Experimentally, ZrSiO4 (body-centred tetragonal, I41/amd) has a band gap of 6.5 eV (approximate experimental value).
Task: estimate the HSE06 result for ZrSiO₄ (#65).
Answer: calculated band gap Eg 2.8 eV

Task: estimate the optB88-vdW result for CoPtPdZn (Pmm2) (+2% biaxial strain in the (100) plane).
Answer: calculated band gap Eg 0.0 eV

Task: estimate the PW91 result for Heusler MnNi₂Sb (#225).
Answer: calculated band gap Eg 0.0 eV

Task: estimate the HSE06 result for Sn₂GeSe₃ (#164) (-2.25% biaxial strain in the (0001) plane, other dimensions held) (remark: doubtful: the step to a band edge, which was taken from another method's bands, may not hold here).
Answer: calculated band gap Eg 0.0 eV

Q: What does PBEsol give for V2TaTiC4 (C2/m)?
A: The calculated band gap Eg is 0.0 eV.

Task: estimate the PBEsol result for ordered CrP₀.₅As₀.₅ (#187) (at 6 GPa).
Answer: calculated band gap Eg 0.0 eV

Task: estimate the LDA result for Rb₃HI₂ (#123).
Answer: calculated band gap Eg 3.1 eV

Q: What does HSE06 give for Bi₂O₂Se (#139) (+3% shear strain between [100] and [001])?
A: The calculated band gap Eg is 1.0 eV.

Q: What does r2SCAN give for Co2Pd3Si10 (I4/mmm)?
A: The calculated band gap Eg is 0.0 eV.

Task: estimate the r2SCAN0 result for ordered WS₁.₅Se₀.₅ (#164) (P-3m1 order with 5% unlike pairs).
Answer: calculated band gap Eg 2.0 eV

Q: What does RPBE give for Y₂MnIrPb₂ (#115)?
A: The calculated band gap Eg is 0.0 eV.

Task: estimate the PBE+D3(BJ) result for WTaS2Se2 (P-6m2) (+3.38% shear strain between [11-20] and [0001]).
Answer: calculated band gap Eg 0.0 eV

Q: What does HSE06@PBE give for TeI2 (P42/mnm) (at 2 GPa)?
A: The calculated band gap Eg is 0.4 eV.

Task: estimate the GW (G₀W₀@PBEsol) result for ordered AlP₀.₅Sb₀.₅ (#160) (at 2 GPa).
Answer: calculated band gap Eg 1.0 eV

Q: What does r2SCAN give for ordered MgTe₀.₂₅Se₀.₇₅ (#160) (-3% biaxial strain in the (0001) plane)?
A: The calculated band gap Eg is 1.9 eV.

Task: estimate the RPBE result for HfZr (Cmmm) (at 4.5 GPa).
Answer: calculated band gap Eg 0.0 eV